First-principles data

Task: estimate the PET-OMat-S (machine-learned potential) result for a Cl-on-Br substitution (next to 6 K) in CsK2Br3 (P-3m1) (1 in every 12 substituted).
Answer: substitution energy E_sub -0.4 eV

Task: estimate the r2SCAN result for an As-on-N substitution (site 1 of 3) in Ba5CrN5 (C2/m) (1 in every 20 substituted).
Answer: substitution energy E_sub -0.4 eV